First-principles data

Q: What does r²SCAN give for BaY2Se3 [P-3m1] (on the lattice of BaLa2Se3)?
A: The electronic density of states near the Fermi level (within about 0.2 eV) is 0.493 states/eV per atom.